We ran rev-vdW-DF2 on CH₃CH₂I on ruthenium(0001) with a Me-amd precoverage of 3.1 per nm² (1.59 nm² cell, Me-amd: N,N'-dimethylacetamidinate) and found that its closest I(ads)–Ru(surf) contact is 2.73 Å, its largest C-H bond length inside the adsorbate is 1.11 Å, its intra-adsorbate C–C bond length is 1.49 Å and its length of the C–I bond in the adsorbed state is 2.49 Å.